Computed values

Crystal & Space group & Case & Method & Remark & Result & measured \\
\hline
BAl$_4$PSb$_2$As$_2$ & Pm, monoclinic & - & MACE-MPA-0 (machine-learned potential) & - & G$_{VRH}$ 29.94 GPa; VRH Young's modulus 78.81 GPa; largest normal-mode wavenumber at the simulation cell's Brillouin-zone center 472.5 cm⁻¹; BAl$_4$PSb$_4$–BAl$_4$PAs$_4$ mixing energy (R3m endmembers as reference) 15.85 meV per atom; Poisson's ratio (Voigt–Reuss–Hill average) 0.316; empirically predicted hardness H$_V$ 4.521 GPa & - \\
Cs2ZrCl4Br2 & C2/m & (100) surface, 12.8 Å film & DFT (PBEsol) & - & E$_{vac}$ − E$_{CBM}$ 2.89 eV & - \\
6H-ZnS & P63mc & - & r2SCAN+D3(BJ) & - & calculated largest gap near E$_F$ 2.799 eV; calculated E$_{LUMO}$ − E$_{HOMO}$ 2.799 eV & band gap 3.84 eV (6H) \\
HgGeSb2 & I-42d & - & DFT (r2SCAN) & - & cell length a 6.380 angstrom; unit-cell edge length c 12.39 angstrom & - \\
Mg$_2$VI$_6$ & C2/m, monoclinic & - & rVV10 & - & CBM effective mass 1.96 m_0 & - \\
Ba$_2$ScTaO$_6$ & Amm2, orthorhombic & $\mathrm{O_{i}}$ (q = 0), 30-atom supercell, referenced to the pure elements & DFT (r2SCAN) & - & defect formation enthalpy ΔH$_f$ 0.96 eV & - \\
Cs$_2$RbCr$_3$Se$_6$ & Cm, monoclinic & - & r2SCAN+rVV10 & - & cell volume per atom 25.4 Å^3/atom & - \\
Ag2VAsO6 & P-1 & Pb substituting for Ag (3-fold site), 1 in 8 & DFT (LDA) & - & total magnetic moment per cell 0.973 μB; maximum site-projected spin moment 0.247 μB & - \\
FeRhNi$_2$(100) surface & I4/mmm, tetragonal & 3.6 Å thick layer & HSE12s & - & density of states within about 0.2 eV of the Fermi energy 0.280 states/eV per atom; spin polarization near the Fermi level -23.54 %; maximum site-projected spin moment 3.508 μB & - \\
Ru$_2$PtCoAl$_4$ & P4/mmm, tetragonal & $\mathrm{Fe_{Ru}}$ (site 1 of 2), substituted fraction x = 1/8 & DFT (r2SCAN) & - & substitution energy E$_{sub}$ 0.60 eV & - \\
SrMn$_2$F$_6$ & P$\bar{3}$1m, trigonal & - & r2SCAN+rVV10 & - & CBM effective mass 0.54 m_0 & - \\
URuSi & Pnma, orthorhombic & $\mathrm{Lu_{U}}$, substituted fraction x = 1/8 & DFT (PBEsol) & - & spin polarization near the Fermi level 21.28 %; total magnetic moment per cell 6.912 μB; maximum site-projected spin moment 1.228 μB & - \\
Zn$_3$GaO$_4$ & I$\bar{4}$2m, tetragonal & $\mathrm{Co_{Ga}}$, substituted fraction x = 1/4 & DFT (r2SCAN) & - & cell length a 4.587 angstrom; unit-cell edge length c 9.151 angstrom; average distance from the dopant site to its 4 nearest neighbors 1.985 angstrom; per-atom volume change ΔV/V$_0$ -0.741 % & - \\
ZrTeHI & R3m, rhombohedral & 2D sheet, layer number N = 1 & DFT (r2SCAN) & doubtful & ionization potential 4.59 eV & - \\
D019 MoIr$_3$ & - & $\mathrm{Be_{Ir}}$, substituted fraction x = 1/18 & DFT (r2SCAN) & - & cell length a 5.486 angstrom; unit-cell edge length c 4.372 angstrom; average distance from the dopant site to its 12 nearest neighbors 2.706 angstrom; per-atom volume change ΔV/V$_0$ -0.936 % & - \\
Ti$_{10}$Ge$_3$Si$_3$ & P$\bar{6}$2m, hexagonal & $\mathrm{Ni_{Si}}$, substituted fraction x = 1/6 & hybrid DFT (HSE06) & - & substitution energy E$_{sub}$ 2.10 eV & - \\
Ti2Ir2Co2ZnGa & P-4m2 & - & DFT (PBEsol) & - & density of states within about 0.4 eV of the Fermi energy 0.471 states/eV per atom; spin polarization near the Fermi level 37.68 %; maximum site-projected spin moment 0.568 μB & - \\
As$_2$OS$_2$ & P1, triclinic & 2D sheet, layer number N = 1 & rVV10 & - & calculated smallest valence-to-conduction band gap at the same k-point 1.777 eV & - \\
NbMo2 & I4/mmm & (001) surface, 19.1 Å film & hybrid DFT (HSE06) & - & workfunction 3.78 eV & - \\
ceria (CeO2) & Fm-3m & - & hybrid DFT (HSE06) & - & calculated largest gap near E$_F$ 3.628 eV; calculated E$_{LUMO}$ − E$_{HOMO}$ 3.628 eV & band gap 3.2 eV (cubic) \\
CaIrGaAl & R3m, rhombohedral & - & MACE-MPA-0 (machine-learned potential) & without LO-TO splitting & top zone-centre optical mode 321 cm⁻¹ & - \\
In2GaTe2Se & I4mm & - & SCAN & - & density of states within about 0.4 eV of the Fermi energy 0.413 states/eV per atom & - \\
Ru3Ni2Al5 & P2/m & - & DFT (r2SCAN) & - & E$_f$ -0.78 eV atom⁻¹ & - \\
A15 V3Pd & Pm-3n & Si substituting for Pd, 12.5% Si & DFT (r2SCAN) & - & cell length a 4.767 angstrom; average distance from the dopant site to its 12 nearest neighbors 2.589 angstrom; per-atom volume change ΔV/V$_0$ -0.864 % & - \\
RhPtGe & F-43m & Ni substituting for Rh, 1 in 8 & hybrid DFT (HSE06) & - & density of states within about 0.4 eV of the Fermi energy 0.260 states/eV per atom & - \\
MoSSe & Pmma, orthorhombic & $\mathrm{S_{Se}}$ (q = 0), 24-atom supercell, referenced to the pure elements & rev-vdW-DF2 & - & defect formation enthalpy ΔH$_f$ -0.52 eV & - \\
Ni$_8$SnAs$_2$(100) surface & P$\bar{1}$, triclinic & 8.2 Å thick layer & DFT (PBEsol) & - & specific surface energy 1.55 J/m² & - \\
Hf$_5$S$_3$Se$_5$Te$_2$ & P3m1, trigonal & $\mathrm{I_{Se}}$ (site 2 of 5), substituted fraction x = 1/15 & rVV10 & - & density of states within about 0.4 eV of the Fermi energy 0.259 states/eV per atom & - \\
Mg2Zn5S7 & R3m & neutral S vacancy (site 3 of 7), 42-atom cell, from the pure elements & r2SCAN+D4 & doubtful: it includes the strain energy of another functional's geometry & defect formation enthalpy ΔH$_f$ 4.58 eV & - \\
Cr2CoC & Pnma & (010) surface, 9.7 Å film & DFT (LDA) & - & calculated band gap 0.00 eV & - \\
CsNa$_2$TaSe$_3$S & Cm, monoclinic & - & DFT (r2SCAN) & - & cell volume per atom 32.2 Å^3/atom & - \\
Ti3Cu & Pm-3n & neutral Ti-on-Cu antisite, 32-atom cell, Ti-rich & DFT (r2SCAN) & - & defect formation enthalpy ΔH$_f$ 1.10 eV & - \\